Relaxed structures from a DFT study of SiH2Cl2 adsorbed on AlN(10-10), with one NH2 on each top Al and one H on each top N

They can include metastable forms and reference structures, such as a clean host or a free molecule. Learned potentials proposed many of the starting structures, and made any amorphous part.

A slab (Al48Cl2H38N60Si), relaxed in r2SCAN+rVV10 with the first 72 atoms held:
149
Lattice="10.556 0 0 -4.6852 8.7729 0 0 0 35" pbc="T T F"
H 1.182 0.505 5
H 3.92 1.971 5
H 6.657 3.428 5
H -1.161 4.895 5
H 1.577 6.352 5
H 4.315 7.818 5
H 2.739 0.37 5.476
H 5.476 1.83 5.475
H 8.215 3.294 5.476
H 0.396 4.754 5.475
H 3.135 6.218 5.476
H 5.872 7.679 5.476
N 1.778 0.233 5.77
N 4.515 1.695 5.77
N 7.253 3.156 5.771
N -0.566 4.62 5.77
N 2.173 6.081 5.771
N 4.91 7.544 5.77
H 8.093 1.277 6.665
H 0.274 2.738 6.665
H 3.012 4.201 6.665
H 5.75 5.662 6.665
H -2.068 7.125 6.665
H 0.67 8.586 6.665
Al 1.391 0.721 7.49
Al 4.128 2.183 7.49
Al 6.866 3.645 7.49
Al -0.952 5.107 7.49
Al 1.786 6.569 7.49
Al 4.524 8.031 7.49
N 8.298 0.921 7.607
N 0.48 2.384 7.607
N 3.218 3.846 7.607
N 5.955 5.308 7.607
N -1.863 6.77 7.607
N 0.875 8.232 7.607
N 3.023 0.95 8.423
N 5.761 2.412 8.423
N -2.057 3.875 8.423
N 0.681 5.337 8.423
N 3.418 6.799 8.423
N -4.4 8.261 8.423
Al 6.633 0.752 8.457
Al 9.371 2.214 8.457
Al 1.553 3.676 8.457
Al 4.29 5.138 8.457
Al 7.028 6.6 8.457
Al -0.79 8.062 8.457
Al 0.003 0.001 10.213
N 6.924 0.212 10.232
Al 2.741 1.463 10.213
N -0.894 1.674 10.232
Al 5.479 2.925 10.213
N 1.843 3.136 10.232
Al -2.339 4.387 10.213
N 4.581 4.598 10.232
Al 0.398 5.849 10.213
N -3.237 6.06 10.232
Al 3.136 7.311 10.213
N -0.499 7.522 10.232
Al 5.278 0.001 11.131
N 1.648 0.213 11.116
Al 8.016 1.463 11.131
N 4.386 1.676 11.116
Al 0.198 2.925 11.131
N 7.124 3.138 11.116
Al 2.936 4.387 11.131
N -0.695 4.6 11.116
Al 5.673 5.849 11.131
N 2.043 6.062 11.116
Al -2.145 7.311 11.131
N 4.781 7.524 11.116
Al 1.373 0.734 12.899
N 8.29 0.945 12.921
Al 4.11 2.195 12.902
N 0.477 2.412 12.92
Al 6.85 3.658 12.914
N 3.219 3.869 12.921
Al -0.976 5.115 12.916
N 5.952 5.328 12.923
Al 1.761 6.579 12.901
N -1.865 6.79 12.923
Al 4.5 8.041 12.9
N 0.866 8.251 12.921
Al 6.639 0.732 13.82
N 3.025 0.938 13.794
Al -1.178 2.21 13.818
N 5.75 2.408 13.805
Al 1.573 3.663 13.82
N -2.072 3.883 13.836
Al 4.312 5.114 13.827
N 0.674 5.335 13.811
Al -3.507 6.572 13.821
N 3.406 6.78 13.79
Al -0.775 8.034 13.829
N -4.4 8.246 13.773
Al -0.02 0.038 15.527
N 6.894 0.196 15.602
Al 2.734 1.497 15.557
N -0.892 1.683 15.587
Al 5.478 2.936 15.586
N 1.877 3.154 15.6
N 4.613 4.606 15.637
Al 0.384 5.856 15.593
N -3.236 6.067 15.634
Al 3.106 7.333 15.554
N -0.518 7.507 15.641
Al 8.206 4.393 15.657
N 4.775 7.531 16.349
N 1.639 0.223 16.376
N 4.389 1.659 16.428
N 7.129 3.06 16.43
N -0.647 4.558 16.437
N 2.055 6.041 16.438
Al 8.041 1.399 16.528
Al 0.24 2.881 16.524
Al 5.664 5.901 16.516
Al -2.175 7.341 16.526
Al 2.974 4.372 16.562
Al 0.586 8.751 16.563
H 1.38 0.631 17.293
H 4.515 7.981 17.259
H 4.187 1.96 17.385
H 6.968 3.26 17.431
H -0.733 4.793 17.438
H 1.938 6.359 17.402
H 7.992 4.737 17.927
N 8.451 0.707 18.168
N 0.633 2.274 18.206
N 3.3 4.045 18.317
N 0.61 8.397 18.343
N 5.906 5.891 18.42
N -2.246 7.104 18.434
H 1.562 2.564 18.504
H 9.242 1.111 18.656
H 7.7 0.615 18.84
H 4.101 3.603 18.752
H 5.246 5.235 18.839
H 5.596 6.799 18.769
H -1.304 7.261 18.803
H 0.882 7.552 18.827
H -2.777 7.886 18.819
H 5.384 0.385 19.007
H 0.023 2.587 18.957
H 2.652 4.297 19.051
Si 7.632 5.46 19.152
Cl 6.601 3.321 19.7
Cl -0.715 4.973 19.802
H 7.341 5.916 20.524

A slab (Al48Cl2H38N60Si), relaxed in r2SCAN+rVV10 with the first 72 atoms held:
149
Lattice="10.556 0 0 -4.6852 8.7729 0 0 0 35" pbc="T T F"
H 1.182 0.505 5
H 3.92 1.971 5
H 6.657 3.428 5
H -1.161 4.895 5
H 1.577 6.352 5
H 4.315 7.818 5
H 2.739 0.37 5.476
H 5.476 1.83 5.475
H 8.215 3.294 5.476
H 0.396 4.754 5.475
H 3.135 6.218 5.476
H 5.872 7.679 5.476
N 1.778 0.233 5.77
N 4.515 1.695 5.77
N 7.253 3.156 5.771
N -0.566 4.62 5.77
N 2.173 6.081 5.771
N 4.91 7.544 5.77
H 8.093 1.277 6.665
H 0.274 2.738 6.665
H 3.012 4.201 6.665
H 5.75 5.662 6.665
H -2.068 7.125 6.665
H 0.67 8.586 6.665
Al 1.391 0.721 7.49
Al 4.128 2.183 7.49
Al 6.866 3.645 7.49
Al -0.952 5.107 7.49
Al 1.786 6.569 7.49
Al 4.524 8.031 7.49
N 8.298 0.921 7.607
N 0.48 2.384 7.607
N 3.218 3.846 7.607
N 5.955 5.308 7.607
N -1.863 6.77 7.607
N 0.875 8.232 7.607
N 3.023 0.95 8.423
N 5.761 2.412 8.423
N -2.057 3.875 8.423
N 0.681 5.337 8.423
N 3.418 6.799 8.423
N -4.4 8.261 8.423
Al 6.633 0.752 8.457
Al 9.371 2.214 8.457
Al 1.553 3.676 8.457
Al 4.29 5.138 8.457
Al 7.028 6.6 8.457
Al -0.79 8.062 8.457
Al 0.003 0.001 10.213
N 6.924 0.212 10.232
Al 2.741 1.463 10.213
N -0.894 1.674 10.232
Al 5.479 2.925 10.213
N 1.843 3.136 10.232
Al -2.339 4.387 10.213
N 4.581 4.598 10.232
Al 0.398 5.849 10.213
N -3.237 6.06 10.232
Al 3.136 7.311 10.213
N -0.499 7.522 10.232
Al 5.278 0.001 11.131
N 1.648 0.213 11.116
Al 8.016 1.463 11.131
N 4.386 1.676 11.116
Al 0.198 2.925 11.131
N 7.124 3.138 11.116
Al 2.936 4.387 11.131
N -0.695 4.6 11.116
Al 5.673 5.849 11.131
N 2.043 6.062 11.116
Al -2.145 7.311 11.131
N 4.781 7.524 11.116
Al 1.369 0.733 12.906
N 8.295 0.943 12.918
Al 4.109 2.194 12.91
N 0.475 2.407 12.918
Al 6.843 3.657 12.906
N 3.215 3.867 12.918
Al -0.974 5.116 12.906
N 5.953 5.332 12.92
Al 1.765 6.581 12.903
N -1.866 6.79 12.92
Al 4.504 8.041 12.908
N 0.87 8.255 12.92
Al 6.649 0.735 13.819
N 3.014 0.939 13.807
Al -1.17 2.192 13.821
N 5.756 2.409 13.81
Al 1.571 3.653 13.821
N 8.488 3.868 13.809
Al 4.306 5.118 13.824
N 0.673 5.331 13.804
Al -3.511 6.578 13.821
N 3.406 6.79 13.801
Al -0.775 8.042 13.818
N -4.401 8.253 13.809
Al 10.534 0.023 15.584
N 6.925 0.215 15.603
Al 2.735 1.484 15.586
N -0.892 1.675 15.603
Al 5.458 2.952 15.592
N 1.855 3.13 15.602
Al 8.195 4.398 15.585
N 4.59 4.611 15.607
Al 0.385 5.873 15.575
N -3.225 6.063 15.621
Al 3.119 7.332 15.577
N -0.505 7.53 15.616
N 4.395 1.651 16.426
N 7.129 3.115 16.448
N -0.684 4.57 16.395
N 2.046 6.037 16.429
N 4.776 7.51 16.407
Al 5.3 0.007 16.528
N 1.648 0.197 16.456
Al 0.226 2.9 16.529
Al 5.677 5.856 16.549
Al -2.151 7.311 16.515
Al 8.037 1.43 16.554
Al 2.959 4.353 16.557
H 4.567 7.9 17.342
H 1.512 0.487 17.431
H 4.168 2.066 17.351
H 6.979 3.395 17.422
H -0.754 4.733 17.398
H 1.88 6.302 17.402
N 8.382 0.85 18.244
N 3.353 3.798 18.227
N 0.393 2.693 18.306
N 5.941 5.625 18.306
N -1.615 6.873 18.316
N 0.799 8.293 18.293
H -1.542 5.854 18.352
H -0.612 7.248 18.352
H 9.216 1.274 18.644
H 4.156 4.193 18.7
H 1.705 8.017 18.65
H 1.013 2.09 18.826
H 6.607 5.072 18.831
H 2.626 3.57 18.89
H 5.08 0.146 18.984
H 7.664 0.887 18.956
H -0.213 3.167 18.967
H 5.374 6.128 18.974
Cl 2.55 0.55 19.797
Si -2.159 7.122 20.022
Cl -2.042 4.644 20.1
H -3.56 7.018 20.422
H -1.055 7.092 20.987
